transition-state theory on HSE06-D3(BJ) on r2SCAN+rVV10 geometries gives one Br atom on free-standing graphene with a divacancy whose 4 rim atoms each carry one H (remark: not checked against measurements; the atom probably desorbs more easily than it passes; rough, by a factor of ten or more; no tunnelling) a log10 of the rate constant in s⁻¹ for crossing the barrier through the sheet from the landing site at 25 °C of -66.8 and a log10 of the rate constant in s⁻¹ for crossing the barrier through the sheet from the landing site at 400 °C of -23.2.
transition-state theory on r2SCAN+rVV10 predicts that single Si atom on free-standing 1H-MoS2 (monolayer), two S vacancies, one per face, at the shortest possible distance (remark: not checked against measurements; bonds of the sheet break open; only between two bound sites, not for getting free; assumes that the spin changes freely; rough, by a factor of ten or more; no tunnelling) has a log10 of the rate constant in s⁻¹ for crossing the barrier through the sheet from the landing site at 25 °C of -29.0, a lg A for crossing the sheet from the landing state, 25 °C, A in s⁻¹ of 12.9, a log10 of the rate constant in s⁻¹ for crossing the barrier through the sheet from the landing site at 400 °C of -5.7 and a lg A for crossing the sheet from the landing state, 400 °C, A in s⁻¹ of 12.9.